Simulation summary

With r2SCAN+rVV10, we obtain for the reaction O-H* + BuCCH → O-(BuCCH·H)* (BuCCH = 1-hexyne) on SiOCH model surface of methylated a-SiO2 (2.8 Si-CH3/nm², 1.4 OH/nm²) (1.45 nm² supercell) (remark: one patch of a glass that a learned potential made; the slab may have a lower form) a H–C bond length of the newly formed bond in the product of 1.08 Å and a C–O bond length of the newly formed bond in the product of 1.38 Å.
With r2SCAN+rVV10, we obtain for the reaction O-H* + Ru(PhEt)(Et-chd) → O-Ru(Et-chd)(PhEt·H)* (Ru(PhEt)(Et-chd) = (1-ethyl-1,4-cyclohexadiene)(ethylbenzene)ruthenium) on β-Si3N4(0001) surface terminated with 6.0 OH nm⁻² and 6.0 NH nm⁻² (1.50 nm² supercell) (remark: the slab has a lower form) a H–C bond length of the newly formed bond in the product of 1.09 Å and a Ru–O bond length of the newly formed bond in the product of 2.30 Å.